DFT results

| compound | space group | system | functional | remark | result |
|---|---|---|---|---|---|
| Ge2 Ni1 Sr1 | Cmcm | r2SCAN structure, axes c < a < b | r2SCAN | - | ρλ along the a axis at constant λ 13.5 ×10⁻¹⁶ Ω m²; ρλ along the b axis at constant λ 23.7 ×10⁻¹⁶ Ω m²; ρ₀λ product along c (constant mean free path approximation) 9.84 ×10⁻¹⁶ Ω m²; constant-mean-free-path ρλ (harmonic mean over the three principal axes) 13.8 ×10⁻¹⁶ Ω m² |
| Cu1 Li2 Sn2 | I4_1/amd | r2SCAN structure | HSE06 | - | ρλ along the a axis at constant λ 16.4 ×10⁻¹⁶ Ω m²; ρ₀λ product along c (constant mean free path approximation) 21.5 ×10⁻¹⁶ Ω m²; constant-mean-free-path ρλ (harmonic mean over the three principal axes) 17.8 ×10⁻¹⁶ Ω m² |
| YRuB2 | Pnma | r2SCAN structure, axes b < a < c | PBEsol | - | ρλ along the a axis at constant λ 19.7 ×10⁻¹⁶ Ω m²; ρλ along the b axis at constant λ 19.2 ×10⁻¹⁶ Ω m²; ρ₀λ product along c (constant mean free path approximation) 22.8 ×10⁻¹⁶ Ω m²; constant-mean-free-path ρλ (harmonic mean over the three principal axes) 20.4 ×10⁻¹⁶ Ω m² |
| B27-TiB | - | - | r2SCAN | not checked against measurements | ρλ along the a axis at constant λ 18.2 ×10⁻¹⁶ Ω m²; ρλ along the b axis at constant λ 6.00 ×10⁻¹⁶ Ω m²; ρ₀λ product along c (constant mean free path approximation) 15.6 ×10⁻¹⁶ Ω m²; (ρ₀λ)_avg, average over transport directions, constant mean free path 10.5 ×10⁻¹⁶ Ω m² |
| Bi2 Ge3 Te6 | R3m | r2SCAN structure | r²SCAN + spin-orbit coupling | without dispersion, so weakly bound layers or chains may lie too far apart; its Fermi surface is small, so slight doping could change this greatly; it has a gap, or nearly one, in some functional, so may be no metal | ρλ along the a axis at constant λ 309 ×10⁻¹⁶ Ω m²; ρ₀λ product along c (constant mean free path approximation) 668 ×10⁻¹⁶ Ω m²; constant-mean-free-path ρλ (harmonic mean over the three principal axes) 377 ×10⁻¹⁶ Ω m² |
| Ba2 Mg17 | R-3m | r2SCAN structure | r²SCAN + spin-orbit coupling | - | ρλ along the a axis at constant λ 23.4 ×10⁻¹⁶ Ω m²; ρ₀λ product along c (constant mean free path approximation) 19.3 ×10⁻¹⁶ Ω m²; constant-mean-free-path ρλ (harmonic mean over the three principal axes) 21.9 ×10⁻¹⁶ Ω m² |
| hexagonal VB2 | - | - | RPBE | not checked against measurements | ρλ along the a axis at constant λ 7.90 ×10⁻¹⁶ Ω m²; ρ₀λ product along c (constant mean free path approximation) 6.32 ×10⁻¹⁶ Ω m²; (ρ₀λ)_avg, average over transport directions, constant mean free path 7.29 ×10⁻¹⁶ Ω m² |
| Ca1 Ni4 Sn2 | I4/mcm | r2SCAN structure | LAK | - | ρλ along the a axis at constant λ 22.5 ×10⁻¹⁶ Ω m²; ρ₀λ product along c (constant mean free path approximation) 10.8 ×10⁻¹⁶ Ω m²; constant-mean-free-path ρλ (harmonic mean over the three principal axes) 16.5 ×10⁻¹⁶ Ω m² |
| D019 MoRh3 | P6_3/mmc | - | r²SCAN + spin-orbit coupling | not checked against measurements | ρλ along the a axis at constant λ 9.94 ×10⁻¹⁶ Ω m²; ρ₀λ product along c (constant mean free path approximation) 7.82 ×10⁻¹⁶ Ω m²; (ρ₀λ)_avg, average over transport directions, constant mean free path 9.12 ×10⁻¹⁶ Ω m² |
| HfOsP | P-62m | r2SCAN structure | PBEsol | - | ρλ along the a axis at constant λ 31.6 ×10⁻¹⁶ Ω m²; ρ₀λ product along c (constant mean free path approximation) 7.80 ×10⁻¹⁶ Ω m²; constant-mean-free-path ρλ (harmonic mean over the three principal axes) 15.7 ×10⁻¹⁶ Ω m² |
| Ba1 Ge2 Ni2 | I4/mmm | r2SCAN structure | r²SCAN + spin-orbit coupling | - | ρλ along the a axis at constant λ 10.7 ×10⁻¹⁶ Ω m²; ρ₀λ product along c (constant mean free path approximation) 30.6 ×10⁻¹⁶ Ω m²; constant-mean-free-path ρλ (harmonic mean over the three principal axes) 13.7 ×10⁻¹⁶ Ω m² |
| Al1 Au2 | Pnma | r2SCAN structure, axes b < a < c | PBEsol | - | ρλ along the a axis at constant λ 14.4 ×10⁻¹⁶ Ω m²; ρλ along the b axis at constant λ 11.8 ×10⁻¹⁶ Ω m²; ρ₀λ product along c (constant mean free path approximation) 21.7 ×10⁻¹⁶ Ω m²; constant-mean-free-path ρλ (harmonic mean over the three principal axes) 15.0 ×10⁻¹⁶ Ω m² |
| La1 Ru2 Si2 | I4/mmm | r2SCAN structure | PBEsol | - | ρλ along the a axis at constant λ 25.0 ×10⁻¹⁶ Ω m²; ρ₀λ product along c (constant mean free path approximation) 9.67 ×10⁻¹⁶ Ω m²; constant-mean-free-path ρλ (harmonic mean over the three principal axes) 16.4 ×10⁻¹⁶ Ω m² |
| Ag | Fm-3m | - | HSE06 | not checked against measurements | ρ₀λ product (constant mean free path approximation) 8.54 ×10⁻¹⁶ Ω m² |
| purple plague (AuAl2) | Fm-3m | r2SCAN structure | r²SCAN + spin-orbit coupling | - | ρ₀λ product (constant mean free path approximation) 11.2 ×10⁻¹⁶ Ω m² |
| A15 Nb3Ga | - | r2SCAN structure | PBEsol | the lattice has imaginary phonons at 295 K in one or more functionals | ρ₀λ product (constant mean free path approximation) 7.38 ×10⁻¹⁶ Ω m² |
| B2 YCd | Pm-3m | r2SCAN structure | HSE06 | - | ρ₀λ product (constant mean free path approximation) 13.1 ×10⁻¹⁶ Ω m² |
| Cu2 Sn2 Sr1 | C2/m | r2SCAN structure, axes b < c < a | r2SCAN | - | constant-mean-free-path ρλ (harmonic mean over the three principal axes) 15.7 ×10⁻¹⁶ Ω m² |
| Cu1 Si4 Zr2 | Cmcm | r2SCAN structure, axes c < a < b | HSE06 | - | ρλ along the a axis at constant λ 16.9 ×10⁻¹⁶ Ω m²; ρλ along the b axis at constant λ 51.7 ×10⁻¹⁶ Ω m²; ρ₀λ product along c (constant mean free path approximation) 20.8 ×10⁻¹⁶ Ω m²; constant-mean-free-path ρλ (harmonic mean over the three principal axes) 23.7 ×10⁻¹⁶ Ω m² |
| half-Heusler LiInSn | - | r2SCAN structure | r²SCAN + spin-orbit coupling | its Fermi surface is small, so slight doping could change this greatly | ρ₀λ product (constant mean free path approximation) 194 ×10⁻¹⁶ Ω m² |
| Ag4 Sb2 Sr1 | R-3m | r2SCAN structure | PBEsol | - | ρλ along the a axis at constant λ 48.2 ×10⁻¹⁶ Ω m²; ρ₀λ product along c (constant mean free path approximation) 52.6 ×10⁻¹⁶ Ω m²; constant-mean-free-path ρλ (harmonic mean over the three principal axes) 49.6 ×10⁻¹⁶ Ω m² |
| Zr2Rh | I4/mcm | r2SCAN structure | PBEsol | the lattice has imaginary phonons at 295 K in one or more functionals | ρλ along the a axis at constant λ 10.5 ×10⁻¹⁶ Ω m²; ρ₀λ product along c (constant mean free path approximation) 11.5 ×10⁻¹⁶ Ω m²; constant-mean-free-path ρλ (harmonic mean over the three principal axes) 10.8 ×10⁻¹⁶ Ω m² |
| L21 Pd2HfAl | - | r2SCAN structure | r²SCAN + spin-orbit coupling | the lattice has imaginary phonons at 295 K in one or more functionals | ρ₀λ product (constant mean free path approximation) 11.6 ×10⁻¹⁶ Ω m² |
| Ca2 Ge1 In2 Sr1 | Cmcm | r2SCAN structure, axes a < b < c | r2SCAN | - | ρλ along the a axis at constant λ 14.5 ×10⁻¹⁶ Ω m²; ρλ along the b axis at constant λ 97.3 ×10⁻¹⁶ Ω m²; ρ₀λ product along c (constant mean free path approximation) 110 ×10⁻¹⁶ Ω m²; constant-mean-free-path ρλ (harmonic mean over the three principal axes) 34.0 ×10⁻¹⁶ Ω m² |